Calculated properties

At the r²SCAN+D3(BJ) level, Mg2CdZnSe4 (space group P-4m2) (-2% biaxial strain in the (110) plane) shows a relative permittivity ε$_{r}$ (electronic contribution, averaged over directions) of 5.221 and a long-wavelength index of refraction (isotropic average) of 2.285.
At the PBEsol level, Rb$_{4}$AuBr$_{3}$ (space group Cmmm, no. 65) shows a relative permittivity ε$_{r}$ (electronic contribution, averaged over directions) of 2.862 and a long-wavelength index of refraction (isotropic average) of 1.692.
According to PBEsol, ordered Mg$_{0.25}$Cd$_{0.75}$S$_{0.25}$Te$_{0.75}$ (space group P3m1, no. 156) (remark: doubtful) has a relative permittivity ε$_{r}$ (electronic contribution, averaged over directions) of 7.462 and a long-wavelength index of refraction (isotropic average) of 2.732.
According to HLE16, Ge$_{2}$Bi$_{2}$S$_{5}$ (space group P$\bar{3}$m1, no. 164) has a relative permittivity ε$_{r}$ (electronic contribution, averaged over directions) of 12.56 and a long-wavelength index of refraction (isotropic average) of 3.544.
At the r2SCAN level, Sr$_{3}$SeTe$_{2}$ (space group C2/m, no. 12) shows a relative permittivity ε$_{r}$ (electronic contribution, averaged over directions) of 5.152 and a long-wavelength index of refraction (isotropic average) of 2.270.
According to PBEsol, RbTaF$_{6}$ (space group Fm$\bar{3}$m, no. 225) has a relative permittivity ε$_{r}$ (electronic contribution, averaged over directions) of 1.722, a long-wavelength index of refraction (isotropic average) of 1.312, a linear birefringence (e-ray index minus o-ray index) of 0.000 and a lowest q = 0 optical phonon frequency ν$_{opt}$ (minus sign if imaginary) of 19.94 cm^-1.
At the PBEsol level, ZnSiN$_{2}$ (space group P3m1, no. 156) (remark: doubtful) shows a relative permittivity ε$_{r}$ (electronic contribution, averaged over directions) of 5.906 and a long-wavelength index of refraction (isotropic average) of 2.430. When ZnSiN2 (Pna21) is measured, the refractive index is 2.179 (film, at 676.4 nm, in the basal plane, TE min guided mode, assumed to be n_x).
According to PBEsol, AgPbBr$_{3}$ (space group Pm, no. 6) (+1.2% biaxial strain in the (001) plane) has a relative permittivity ε$_{r}$ (electronic contribution, averaged over directions) of 4.645 and a long-wavelength index of refraction (isotropic average) of 2.155.
At the PBEsol level, Be2Zn2Te3S (space group Pm) (remark: doubtful) shows a relative permittivity ε$_{r}$ (electronic contribution, averaged over directions) of 7.931 and a long-wavelength index of refraction (isotropic average) of 2.816.
According to PBEsol, Cs$_{2}$SeF$_{2}$Br$_{3}$Cl (space group Fmm2, no. 42) has a relative permittivity ε$_{r}$ (electronic contribution, averaged over directions) of 3.472 and a long-wavelength index of refraction (isotropic average) of 1.863.
At the PBEsol level, Al$_{7}$P$_{4}$Sb$_{2}$As (space group P1, no. 1) shows a relative permittivity ε$_{r}$ (electronic contribution, averaged over directions) of 9.824 and a long-wavelength index of refraction (isotropic average) of 3.134.
At the r²SCAN+D3(BJ)-ATM level, K$_{2}$RbIrH$_{6}$ (space group Fm$\bar{3}$m, no. 225) shows a relative permittivity ε$_{r}$ (electronic contribution, averaged over directions) of 3.176, a long-wavelength index of refraction (isotropic average) of 1.782 and a linear birefringence (e-ray index minus o-ray index) of 0.000.